Within MACE-MPA-0 (machine-learned potential), Sn9Ge3O16 in C222 is found to have a shear modulus (VRH average) of 20.47 GPa, an E_Hill of 55.28 GPa, a Hill-averaged Poisson ratio of 0.350, an isotropic aggregate VP of 3.907 km s⁻¹, a speed of sound (shear waves, polycrystal) of 1.877 km s⁻¹ and a ΘD (elastic) of 250.7 K. Ti2SnMoS8 in C2/m (+3.6% shear strain between [010] and [100]) was studied in PBEsol, where its average nearest-neighbor distance equals 2.412 Å, its shortest S–neighbor distance in the first coordination shell equals 2.392 Å and its largest S–ligand distance in the first coordination shell equals 2.618 Å. SrGdCuO4 in #107 was studied in HSEsol, where its calculated VBM–CBM gap equals 0.00 eV. LaYO3 in #164 ((0001) biaxial strain, ε = +3%) was studied in PBE0@PBE, where its calculated VBM–CBM gap equals 6.33 eV.